At the r2SCAN meta-GGA level, an O atom (bonded to 2 In and 2 Ga; 3.89 Å from the defect) at an O vacancy holding one H (charge +1; as H on metal; the missing O was bonded to 2 In, 1 Ga and 1 Zn; nearest metals Ga at 1.7 Å, Zn at 2.0 Å, In at 2.6 Å, In at 2.9 Å and Ga at 3.2 Å) in amorphous InGaZnO4 of low density (5.53 g/cm³) (remark: such values missed their lab check; a learned potential made the glass) shows a C_Q (e²qQ/h) of ¹⁷O of -2.55 MHz and an EFG tensor asymmetry of 0.64.